First-principles data

Task: estimate the BLYP result for α-As2Te3(100) (7.0 Å slab) (remark: doubtful: it includes the strain energy of another functional's geometry).
Answer: E_surf -0.01 J/m²

Task: estimate the DFT-PBE result for the (100) surface of GeSc2SeTe3 [Imm2] (5.8 Å film).
Answer: E_surf 0.09 J/m²

Task: estimate the PBE+D2 result for MoGeSi(110) [I4mm] (6.9 Å slab) (remark: doubtful: it includes the strain energy of another functional's geometry).
Answer: E_surf 2.49 J/m²

Task: estimate the AM05 result for SnNiCu2(001) [Cmcm] (8.7 Å slab).
Answer: E_surf 1.49 J/m²

Q: What does MEAM (force field) give for fcc Ca(110) [Fm-3m] (17.4 Å slab)?
A: The E_surf is 0.47 J/m².

Q: What does PBE+D3 give for the (11-20) surface of Cd5STe4 [R3m] (6.8 Å film) (remark: doubtful: it includes the strain energy of another functional's geometry)?
A: The E_surf is 0.42 J/m².

Task: estimate the PET-OMat-S (machine-learned potential) result for TiCdCu2S4(100) [I-42m] (5.4 Å slab).
Answer: E_surf 0.60 J/m²

Task: estimate the DFT-PBEsol result for the (100) surface of RuNiSi4 [C2/m] (12.4 Å film).
Answer: E_surf 1.42 J/m²

Task: estimate the DFT-PBEsol result for Cu3InO2(100) [P2] (13.6 Å slab).
Answer: E_surf 0.48 J/m²

Task: estimate the DFT (LDA) result for Co2C(001) [Pnnm] (4.2 Å slab).
Answer: E_surf 3.49 J/m²

Q: What does SevenNet-0 (machine-learned potential) give for the (11-20) surface of RbLaO2 [R-3m] (7.5 Å film)?
A: The E_surf is 0.64 J/m².

Task: estimate the DFT-PBE result for Ga2PSb(11-20) [P3m1] (4.1 Å slab) (remark: doubtful: it includes the strain energy of another functional's geometry).
Answer: E_surf 0.36 J/m²

Q: What does BLYP give for Ti2SiGe(100) [Pmn21] (5.5 Å slab)?
A: The E_surf is 1.18 J/m².

Task: estimate the PBE+D3 result for the (0001) surface of InGaO3 [R-3] (14.1 Å film) (remark: doubtful: it includes the strain energy of another functional's geometry).
Answer: E_surf 1.36 J/m²

Task: estimate the DFT-PBEsol result for the (100) surface of TiMoGe2Si2 [C2] (6.3 Å film).
Answer: E_surf 1.84 J/m²

Task: estimate the DFT (LDA) result for GaInN2(11-20) [P3m1] (5.0 Å slab) (remark: doubtful: it includes the strain energy of another functional's geometry).
Answer: E_surf 1.67 J/m²

Q: What does DFT-r2SCAN give for CuNbZrLi(010) [Pmm2] (10.9 Å slab) (remark: doubtful: it includes the strain energy of another functional's geometry)?
A: The E_surf is 1.42 J/m².

Q: What does DFT-PBE give for Ni2YSi2(100) [I4/mmm] (5.9 Å slab) (remark: doubtful: it includes the strain energy of another functional's geometry)?
A: The E_surf is 1.79 J/m².

Task: estimate the DFT-PBEsol result for the (001) surface of NiAu [C2/m] (17.1 Å film).
Answer: E_surf 1.58 J/m²

Task: estimate the DFT-PBEsol result for SnGeO4(100) [P-421m] (6.9 Å slab).
Answer: E_surf 1.11 J/m²

Task: estimate the DFT-PBE result for MnP-type CrP(001) (11.9 Å slab) (remark: doubtful).
Answer: E_surf 2.28 J/m²

Q: What does DFT-PBEsol give for ZnCdSe2(010) [Cm] (10.3 Å slab)?
A: The E_surf is 0.31 J/m².

Task: estimate the DFT-PBEsol result for the (11-20) surface of MoP [P-6m2] (8.0 Å film).
Answer: E_surf 2.74 J/m²

Q: What does MACE-MPA-0 (machine-learned potential) give for L10 NiCo(110) (5.1 Å slab)?
A: The E_surf is 2.45 J/m².